{"compound": "Mo2FeGaN", "space_group": "P4/mmm", "method": "LDA", "density of states within about 0.2 eV of the Fermi energy [states/eV per atom]": 0.655, "spin polarization P close to the Fermi level [%]": -26.39, "maximum site-projected spin moment [μB]": 1.349}
{"compound": "TiNb", "space_group": "Pmmn", "method": "LDA", "density of states within about 0.2 eV of the Fermi energy [states/eV per atom]": 1.713}